First-principles data

Task: estimate the r2SCAN + T-matrix and Boltzmann transport result for magnesium-site vanadium in periclase (MgO) (charge +1, 2 unpaired electrons, no free-carrier scattering) (remark: this method missed its lab check on dopants that give free carriers; the defect's scattering is probably a little low; leaves out scattering by the defect's spin or reorientation).
Answer: 300 K lattice thermal conductivity at a defect density of 1E17 cm-3 53.8 W m⁻¹ K⁻¹, lattice component of the thermal conductivity at 300 K with 1 × 10¹⁸ defects per cm³ 53.7 W m⁻¹ K⁻¹, lattice thermal conductivity (LTC) with 1 × 10^19 defects/cm^3 at T = 300 K 53.1 W m⁻¹ K⁻¹, phononic thermal conductivity at 300 K with 1 × 10²⁰ defects per cubic centimeter 48.1 W m⁻¹ K⁻¹ and lattice thermal conductivity at 300 K for a defect concentration of 1 × 10²¹ cm⁻³ 30.9 W m⁻¹ K⁻¹

Task: estimate the PBEsol (partly with r2SCAN force constants) + T-matrix and Boltzmann transport result for N_i in β-Ga2O3 (neutral, 1 unpaired electron, 1e20 defects/cm³, axes b < c < a) (remark: the same calculation in r2SCAN missed its lab check; leaves out scattering by the defect's spin or reorientation).
Answer: κ_L along a at 300 K 11.6 W m⁻¹ K⁻¹, lattice contribution to the thermal conductivity along [010] at 300 K 18.5 W m⁻¹ K⁻¹ and lattice thermal conductivity perpendicular to the ab plane at 300 K 15.2 W m⁻¹ K⁻¹

Task: estimate the HSE06 (partly with r2SCAN force constants) + T-matrix and Boltzmann transport result for interstitial Cr in wurtzite AlN (P63mc) (charge +3, 3 unpaired electrons, no free-carrier scattering, 1e20 defects/cm³, averaged over directions) (remark: the same calculation in r2SCAN missed its lab check on dopants that give free carriers; the defect's scattering is probably a little low; leaves out scattering by the defect's spin or reorientation).
Answer: phonon thermal conductivity at 300 K including only the defect's force-constant perturbation and not its mass 167 W m⁻¹ K⁻¹

Q: What does HSE06 (partly with r2SCAN force constants) + T-matrix and Boltzmann transport give for S_C in 3C-SiC (F-43m, No. 216) (charge +1, 1 unpaired electron, no free-carrier scattering, 1e20 defects/cm³) (remark: the same calculation in r2SCAN missed its lab check on dopants that give free carriers; leaves out scattering by the defect's spin or reorientation; may not be converged in the phonon mesh)?
A: The lattice thermal conductivity at 300 K with defect scattering from the mass difference only is 414 W m⁻¹ K⁻¹.

Q: What does PBEsol (partly with r2SCAN force constants) + T-matrix and Boltzmann transport give for Cu_Hf in monoclinic HfO2 (charge -2, 1 unpaired electron, Cu relaxed off the site, no free-carrier scattering, averaged over directions) (remark: the same calculation in r2SCAN missed its lab check on dopants that give free carriers; the defect's scattering is probably a little low; leaves out scattering by the defect's spin or reorientation; the host's anharmonic force constants fit less well than usual)?
A: The 300 K lattice thermal conductivity at a defect density of 1E17 cm-3 is 13.1 W m⁻¹ K⁻¹, the lattice component of the thermal conductivity at 300 K with 1 × 10¹⁸ defects per cm³ is 13.1 W m⁻¹ K⁻¹, the lattice thermal conductivity (LTC) with 1 × 10^19 defects/cm^3 at T = 300 K is 12.7 W m⁻¹ K⁻¹, the phononic thermal conductivity at 300 K with 1 × 10²⁰ defects per cubic centimeter is 10.1 W m⁻¹ K⁻¹ and the lattice thermal conductivity at 300 K for a defect concentration of 1 × 10²¹ cm⁻³ is 5.06 W m⁻¹ K⁻¹.

Q: What does PBEsol (partly with r2SCAN force constants) + T-matrix and Boltzmann transport give for Hf on Ga's site in zinc-blende GaSb (F-43m) (charge +1, no free-carrier scattering) (remark: the same calculation in r2SCAN missed its lab check on dopants that give free carriers; the defect's scattering is probably a little low; the host's gap nearly or wholly closes in this functional)?
A: The 300 K lattice thermal conductivity at a defect density of 1E17 cm-3 is 29.7 W m⁻¹ K⁻¹, the lattice component of the thermal conductivity at 300 K with 1 × 10¹⁸ defects per cm³ is 27.8 W m⁻¹ K⁻¹, the lattice thermal conductivity (LTC) with 1 × 10^19 defects/cm^3 at T = 300 K is 20.9 W m⁻¹ K⁻¹, the phononic thermal conductivity at 300 K with 1 × 10²⁰ defects per cubic centimeter is 11.5 W m⁻¹ K⁻¹ and the lattice thermal conductivity at 300 K for a defect concentration of 1 × 10²¹ cm⁻³ is 4.52 W m⁻¹ K⁻¹.